Computed values

We ran DFT (r2SCAN) on tetragonal Mg<sub>4</sub>IrZn (I4/mcm, No. 140) (remark: metallic, and in good metals electrons carry most of the heat) and found that its ratio of bulk modulus to shear modulus is 2.77, its speed of longitudinal sound waves is 4.33 km/s, its speed of sound (transverse waves) is 2.14 km/s, its Debye sound velocity v<sub>D</sub> is 2.40 km/s, its Debye temperature T<sub>D</sub> is 267 K and its κ<sub>L</sub>,min is 0.67 W/m-K.
We ran r²SCAN+U on PbCoPuO6 (P-31c) and found that its enthalpy of formation is -1.83 eV atom⁻¹.